ωB97X-D3(BJ) predicts that gaseous ZrCl3(StBu)⁺ (doublet, cation of: (tert-butanethiolato)trichlorozirconium) has a most positive spin population of an individual chlorine atom from Hirshfeld analysis of 0.01 and a Hirshfeld spin population on the tert-butanethiolato ligand of 0.94.

ωB97X-D3(BJ) predicts that gaseous MoCl5(AsH3) (name: (arsine)pentachloromolybdenum) has a most positive spin population of an individual chlorine atom from Hirshfeld analysis of 0.05 and a Hirshfeld spin population on the arsine ligand of -0.01.